{"compound": "YAu6Sn", "space_group": "C2/m", "method": "r2SCAN", "interband contribution to ε_2 at 0.5 eV": 55, "interband contribution to ε_2 at 0.75 eV": 78, "interband contribution to ε_2 at 1 eV": 66, "interband contribution to ε_2 at 1.25 eV": 57, "interband contribution to ε_2 at 1.5 eV": 41, "interband contribution to ε_2 at 2 eV": 23}
{"compound": "Ni3Cu", "space_group": "I4/mmm", "method": "r2SCAN", "interband contribution to ε_2 at 0.5 eV": 92, "interband contribution to ε_2 at 0.75 eV": 67, "interband contribution to ε_2 at 1 eV": 43, "interband contribution to ε_2 at 1.25 eV": 33, "interband contribution to ε_2 at 1.5 eV": 27, "interband contribution to ε_2 at 2 eV": 17}
{"compound": "MgAgGa4", "space_group": "P2/m", "method": "r2SCAN", "interband contribution to ε_2 at 0.5 eV": 131, "interband contribution to ε_2 at 0.75 eV": 79, "interband contribution to ε_2 at 1 eV": 59, "interband contribution to ε_2 at 1.25 eV": 45, "interband contribution to ε_2 at 1.5 eV": 36, "interband contribution to ε_2 at 2 eV": 25}
{"compound": "pyrochlore ruthenate Eu2Ru2O7", "method": "r2SCAN", "interband contribution to ε_2 at 3 eV": 5.6, "interband contribution to ε_2 at 5 eV": 5.1}